{"formula": "yttrium orthoaluminate (YAlO3)", "case": "film, in (010) orientation,, approximately 11 Å thick, indexed in the ordered unit cell, with Se on the outermost O sites", "xc": "vdW-DF3-opt1", "ionization potential [eV]": 5.55}
{"formula": "strontium aluminum germanide Sr3Al2Ge4", "sg": "C2/m", "case": "(110) surface, 3.9 Å thick film", "xc": "HSE12", "ionization potential [eV]": 3.11}
{"formula": "strontium tin selenide Sr5SnSe6", "sg": "C2/m", "case": "(010) surface, 13.1 Å thick film", "xc": "r2SCAN", "ionization potential [eV]": 3.63}
{"formula": "sodium thallium arsenide Na2TlAs", "sg": "P21/m", "case": "(010) surface, 9.1 Å thick film", "xc": "HSE06", "ionization potential [eV]": 3.47}
{"formula": "ZnHfN2", "sg": "I-42d", "case": "(110) surface, 6.6 Å film", "xc": "PBEsol", "ionization potential [eV]": 3.93}
{"formula": "lead cadmium tin selenide Pb2CdSnSe4", "sg": "R3m", "case": "(11-20) surface, 10.5 Å thick film", "xc": "revTPSS", "ionization potential [eV]": 4.73}
{"formula": "tin selenide SnSe3", "sg": "P21/m", "case": "(100) surface, 11.1 Å thick film", "xc": "LDA", "ionization potential [eV]": 4.93}
{"formula": "SrSbS2I", "sg": "P21/m", "case": "(110) surface, 12.6 Å thick film", "xc": "r2SCAN", "ionization potential [eV]": 6.17}
{"formula": "In2B2As3Sb", "sg": "Cm", "case": "(010) surface, 3.7 Å thick film", "xc": "HSE06", "ionization potential [eV]": 5.32}
{"formula": "MgBeCd2Te4", "sg": "Cm", "case": "(010) surface, 6.6 Å film", "xc": "r2SCAN", "ionization potential [eV]": 5.62}
{"formula": "tungsten rhenium sulfide WReS4", "case": "2D form", "xc": "LDA", "ionization potential [eV]": 5.93}
{"formula": "InGa2Al2P5", "sg": "Cm", "case": "(010) surface, 7.8 Å film", "xc": "HISS", "ionization potential [eV]": 6.29}
{"formula": "CsZnBr3", "sg": "C2/m", "case": "(001) surface, 11.6 Å film", "xc": "r2SCAN", "ionization potential [eV]": 6.56}
{"formula": "Sn2SSe", "sg": "Pmc21", "case": "sheet, 2 layers", "xc": "r2SCAN+rVV10", "remark": "doubtful", "ionization potential [eV]": 4.61}
{"formula": "Ga4AlAs4Sb", "sg": "R3m", "case": "(11-20) surface, 8.1 Å thick film", "xc": "r2SCAN", "ionization potential [eV]": 5.16}
{"formula": "rubidium copper gold chloride Rb2CuAuCl6", "sg": "I4/mmm", "case": "(100) surface, 7.0 Å thick film", "xc": "r2SCAN+D3(BJ)", "ionization potential [eV]": 6.28}
{"formula": "Tl2O2ClBr", "sg": "Pmm2", "case": "sheet, 2 layers", "xc": "rVV10", "remark": "doubtful", "ionization potential [eV]": 7.66}
{"formula": "C3NH5Br", "sg": "P-1", "case": "2D form, 2 monolayers", "xc": "r2SCAN+D3(BJ)", "ionization potential [eV]": 7.01}
{"formula": "strontium scandium oxide Sr2Sc2O5", "sg": "C2/m", "case": "(010) surface, 8.2 Å thick film", "xc": "HISS", "ionization potential [eV]": 5.75}
{"formula": "magnesium mercury telluride MgHg2Te3", "sg": "Imm2", "case": "(010) surface, 6.9 Å thick film", "xc": "HLE16", "ionization potential [eV]": 6.81}
{"formula": "InGa3PAs3", "sg": "R3m", "case": "(11-20) surface, 10.1 Å thick film", "xc": "r2SCAN", "ionization potential [eV]": 5.21}
{"formula": "Cd2Zn3S2Se3", "sg": "R3m", "case": "(11-20) surface, 8.0 Å film", "xc": "HSE06", "ionization potential [eV]": 6.41}
{"formula": "In4AlPAs4", "sg": "I-4m2", "case": "(100) surface, 8.4 Å thick film", "xc": "HISS", "ionization potential [eV]": 5.68}
{"formula": "CsCaSbBr6", "sg": "P312", "case": "(11-20) surface, 7.3 Å thick film", "xc": "optB88-vdW", "ionization potential [eV]": 6.86}